First-principles data

Q: What does HSE06 give for hexagonal YSiGe (P6_3/mmc)?
A: The calculated E_gap is 0.0 eV.